Computed values

formula; symmetry; case; functional; remark; computed E_g [eV]
CsSnGaF6; P1; -3.6% uniaxial strain along [001], other dimensions held; CAM-B3LYP; doubtful: this method may have relaxed the cell to another structure than the given one; 8.64
SSe2Sn5Te2; R3m, No. 160; -; vdW-DF2; doubtful: the cells may differ in a second way, such as a distortion that only some of them made, so their differences needn't come from the stated change; 0.50
As2GaInO8; P-1, No. 2; in the InGaSb2O8 lattice; SCAN; doubtful: the gap is so narrow that the bands may be crossed or inverted; 0.12
AlO3Y; R-3c, No. 167; ε_biax = -1.2% in the (0001) plane; B3PW91; -; 7.18